Computed values

AgSbSn2O6 [R3] by optB88-vdW (remark: doubtful: it relaxed to a cell whose proportions differ from the given one's by over 8%) -> electron band mass 0.41 m0
Pb2ZrSnO6 [Pmm2] by GGA-PBEsol -> electron band mass 0.34 m0
CsKMgSe2 [P-4m2] by GGA-PBEsol -> electron band mass 0.29 m0
InGaO3 II by GGA-PBE -> electron band mass 0.20 m0
GaB4N5 [R3m] by r²SCAN -> electron band mass 0.49 m0
Bi2Sb4SeTe8 [Cm] by r2SCAN+D3(BJ) (remark: doubtful) -> electron band mass 0.15 m0
ScGaAlN3 [P3m1] by GGA-PBE -> electron band mass 0.48 m0
Pb2SSe [P4/nmm] by revTPSS -> electron band mass 0.13 m0
cubic perovskite rubidium zinc fluoride, +2% biaxial strain parallel to (110) by r²SCAN -> electron band mass 0.44 m0
zirconium silicate [F-43m] by r²SCAN -> electron band mass 0.67 m0
RbKH4N2 [Pm], -1.5% axial strain in the [100] direction by r²SCAN -> electron band mass 0.43 m0
copper tantalum selenide [P-43m], cell parameters taken from Cu3TaS4 by rSCAN -> electron band mass 1.00 m0
tungsten disulfide [P6_3/mmc], -0.75% axial strain in the [1-100] direction by PBE+D3(BJ) (remark: doubtful) -> electron band mass 0.49 m0
LuBiAl2O6 [R3], +2.4% biaxial strain parallel to (0001) by GGA-PBEsol -> electron band mass 0.43 m0
CdZn4S5 [R3m], -2.4% biaxial strain in the (10-10) plane by GGA-PBE -> electron band mass 0.18 m0
B2O3 [R-3c], +2% biaxial strain in the (0001) plane by rev-vdW-DF2 -> electron band mass 0.64 m0
tetragonal sodium niobate [P4/mbm] by GGA-PBE (remark: doubtful) -> electron band mass 0.42 m0
Mg2ZrSiO6 [R3], on the lattice of Mg2TiSiO6 by PBE+U (remark: doubtful) -> electron band mass 2.18 m0
cubic gallium phosphide, uniaxial [110] strain of +2%, laterally clamped by r²SCAN -> electron band mass 0.33 m0 [measured: unstrained GaP (zincblende, F-43m): electron mass 0.35 m_e (X minimum)]
Mg3ZnO4 [Cmmm], -1.6% axial strain in the [010] direction by PBE+D3(BJ) -> electron band mass 0.30 m0
SnHf3O8 [P3m1], (0001) biaxial strain, ε_∥ = +1.6%, ε_⊥ = 0 by DFT-LDA -> electron band mass 1.23 m0
TiGeSiO6 [P2] by GLLB-SC (remark: doubtful) -> electron band mass 4.42 m0
zinc pyroarsenate [C2/m] by GGA-PBE -> electron band mass 0.27 m0
Mo4SeTe7 [Pm], -2.4% biaxial strain parallel to (001) by vdW-DF-C09 (remark: doubtful) -> electron band mass 0.45 m0
BaMgC2O6 [R-3m], +2.25% biaxial strain in the (10-10) plane, other dimensions held by PBE+D3 -> electron band mass 0.99 m0
Hf2TiS6 [C2/m], -1% biaxial strain parallel to (001) by LAK -> electron band mass 0.73 m0
LiMnRhO4 [Imma] by GGA-PBEsol -> electron band mass 1.22 m0
BaSrHfSnO6 [I-4] by GGA-PBE -> electron band mass 0.37 m0
TiSi2C3 [P3m1] by GGA-PBEsol -> electron band mass 0.87 m0
CdB2HfO6 [R-3] by optB88-vdW -> electron band mass 0.60 m0
HfSnGe4Si2O16 [C2/m] by GGA-PBEsol -> electron band mass 0.31 m0
hieratite (potassium hexafluorosilicate), +1.6% axial strain in the [001] direction by GGA-PBE -> electron band mass 0.58 m0